DFT results

an unsupported (110) nanosheet comprising 4 cationic layers of t-HfO₂ (P42/nmc) (indexed on a 3.6 × 3.6 × 5.2 Å cell, in-plane lattice relaxed, with areas as cut, bare, held to its symmetry) was studied in r2SCAN on r2SCAN+rVV10 geometries (remark: not checked against measurements; keeps its phase only while its symmetry is held), where its surface energy γ (mean of both faces) equals 2.2 J/m², its energy with respect to the bulk monoclinic (P21/c) phase equals 1030.3 meV per cation and its absolute value of the vacuum-level discontinuity across the film equals 0.00 eV.
Within HSE06 on r2SCAN+rVV10 geometries, an m-ZrO₂ (010) slab in vacuum (P21/c, 6 cation layers) (with 1 HCl taken up on each face per 27 Å² cell) (remark: not checked against measurements) is found to have a surface energy γ (mean of both faces, relative to the crystal and free HCl at 0 K) of 0.7 J/m², a relative energy (references: bulk monoclinic P21/c and free HCl, 0 K) of 194.2 meV per cation and a ΔE_ads per HCl vs. the bare slab (exothermic if negative) of -1.003 eV.
an m-Hf₀.₅Zr₀.₅O₂ (111) slab in vacuum (P21/c, 5 cation layers) (Hf and Zr in alternate planes, with 1 NH3 taken up on each face per 49 Å² cell) was studied in r2SCAN+rVV10 (remark: not checked against measurements), where its surface energy γ (mean of both faces, relative to the crystal and free NH3 at 0 K) equals 1.1 J/m², its relative energy (references: bulk monoclinic P21/c and free NH₃, 0 K) equals 341.6 meV per cation and its ΔE_ads per NH₃ vs. the bare slab (exothermic if negative) equals -1.609 eV.